Crystal, Symmetry, Case, experimental value, Theory, Remark, Result
InRh4Hf3, R-3m, -, -, DFT-PBEsol, -, DOS within ~0.4 eV of EF 0.708 states/eV per atom
HgCdMgTe3, P-4m2, "neutral Hg interstitial, calculated in a cell of 24 atoms", -, DFT-PBEsol, -, computed HOMO-LUMO gap 0.000 eV
AuYLaSi3, Fmmm, "neutral Y monovacancy, calculated in a cell of 24 atoms", -, HISS+SOC, -, DOS within ~0.4 eV of EF 0.299 states/eV per atom
Ba3MnSn2O9, P-3m1, -, -, DFT-HSE06, -, computed maximum gap around the Fermi energy 1.824 eV; computed HOMO-LUMO gap 1.824 eV; largest on-site spin moment 2.959 Bohr magnetons
CeTeCl, -, "(001) surface slab, ~8 Å thick, outermost Te replaced by O", -, DFT-PBEsol, -, net magnetization 0.3 μB per atom
Zn4LaMg8, C2/m, "Al dopant on a Mg site (12-fold site), site fraction 1/16", -, DFT-r2SCAN, -, DOS within ~0.4 eV of EF 0.333 states/eV per atom
Ta7Nb9, Pm-3m, "neutral Nb vacancy (next to 8 Nb), 32-atom cell, Nb-rich", -, r2SCAN+SOC, doubtful: it includes the strain energy of another functional's geometry, defect formation energy 2.5 eV
delta-Al3Pd2, P-3m1, -, "a = 4.21, c = 5.15 Å", DFT-r2SCAN, "doubtful: the k-mesh, or the interpolation on it, may be too coarse", lattice parameter a 4.204 Å; unit-cell edge length c 5.190 Å